Cu2Mn2OF6 [Fd-3m]; PBE+U; energy of formation: -2.05 eV/atom
MoWO5 [Amm2]; vdW-DF; energy of formation: -2.19 eV/atom
TaNbVN3 [Amm2]; r²SCAN; energy of formation: -1.32 eV/atom
CaTiO3 [P4mm]; MACE-MPA-0 (machine-learned potential); energy of formation: -3.26 eV/atom; vs measured: CaTiO3 (orthorhombic perovskite, Pnma): formation enthalpy -1660.6 kJ/mol, or -3.4423 eV/atom (298 K)
LaIrGe [I4₁md, No. 109]; AM05; energy of formation: -0.80 eV/atom
Ga₂Al₂SbPAs₂ [Aem2, No. 39]; TPSS (remark: doubtful: it includes the strain energy of another functional's geometry); energy of formation: -0.34 eV/atom
antiperovskite Ca3SnO [Pm-3m]; MACE-MPA-0 (machine-learned potential); energy of formation: -1.69 eV/atom
HfSiCSn [R3m, No. 160]; r2SCAN+rVV10; energy of formation: 0.22 eV/atom
Fe3CoPt3Ni [P2/m]; MACE-MPA-0 (machine-learned potential); energy of formation: -0.15 eV/atom
MgSe [P63mc]; PBE; energy of formation: -1.25 eV/atom; vs measured: MgSe (phase not stated): formation enthalpy -65.2 kcal/mol, or -1.41 eV/atom (298 K)
MoTi₂Se₆ [C2/m, No. 12]; SCAN (remark: doubtful: it includes the strain energy of another functional's geometry); energy of formation: -0.95 eV/atom
RhAl₃ [Pm3̄m, No. 221]; PET-MAD-S 1.6 (machine-learned potential); energy of formation: -0.54 eV/atom
KNiGeO₄ [Cc, No. 9]; PBE+U; energy of formation: -1.66 eV/atom
ScIn₃Al₂N₆ [P3m1, No. 156]; LDA (remark: doubtful: it includes the strain energy of another functional's geometry); energy of formation: -0.93 eV/atom
HfSiGe2 [P-4m2]; PBEsol; energy of formation: 0.41 eV/atom
rutile SnO2 [P42/mnm]; LAK (remark: doubtful: it includes the strain energy of another functional's geometry); energy of formation: -2.00 eV/atom; vs measured: formation enthalpy -580.7 kJ/mol (tetragonal, 298 K)
In₂SbAs [Ima2, No. 46]; PET-OMat-S (machine-learned potential); energy of formation: -0.16 eV/atom
HfZrCN [P4/mmm, No. 123]; PBEsol; energy of formation: -1.52 eV/atom
Pd₄SiGe [P6̄m2, No. 187]; r²SCAN; energy of formation: -0.43 eV/atom
Na₂Li₂OTe [R3m, No. 160]; MACE-MPA-0 (machine-learned potential); energy of formation: -1.05 eV/atom
Mo₃ReS₈ [Pmm2, No. 25]; LAK (remark: doubtful: it includes the strain energy of another functional's geometry); energy of formation: -0.77 eV/atom
TlGaSeTe [R3m, No. 160]; PBE+D3(BJ); energy of formation: -0.18 eV/atom
Hf2ZrGeO8 [Amm2]; PBE (remark: doubtful: it includes the strain energy of another functional's geometry); energy of formation: -2.89 eV/atom
Pb₂SbI [P4/mmm, No. 123]; PBE; energy of formation: -0.16 eV/atom